Calculated properties

| Crystal | Symmetry | System | Theory | Remark | Result |
|---|---|---|---|---|---|
| InGa5P6 | R3 | - | r2SCAN | - | V/N 21 Å³/atom |
| VPtGe | P21/m | - | HSE06 | - | bulk modulus K 210 GPa |
| TaNb2TiN4 | P3m1 | - | PBEsol | - | V/N 10 Å³/atom |
| SnGe6C | P3m1 | +2.25% uniaxial strain along [0001] | GFN1-xTB (tight binding) | - | min. optical phonon freq. at Γ (imag. as negative) 20.64 1/cm |
| Ga2Al2As3Sb | C2 | -3% biaxial strain in the (001) plane | GFN1-xTB (tight binding) | - | min. optical phonon freq. at Γ (imag. as negative) 34.34 1/cm |
| ScV3O6 | R3 | - | PBEsol | - | alloy formation enthalpy from the R-3c parent compounds V2O3 and Sc2O3 73.25 meV per atom; polycrystalline Poisson's ratio ν (Hill average) 0.358; polycrystalline longitudinal sound velocity 8.165 km/s; transverse elastic wave velocity in the polycrystal 3.835 km/s; Debye temperature (elastic) 592.9 K |
| Ga3AlAs2Sb2 | Pmm2 | +1.6% biaxial strain in the (100) plane, other dimensions held | MACE-MPA-0+D3(BJ) (machine-learned potential) | without LO-TO splitting | maximum zone-center phonon frequency (no LO-TO splitting) 315 1/cm |
| Mg3Cd2ZnSe6 | P3m1 | - | r2SCAN | - | electron effective mass 0.17 m_0 |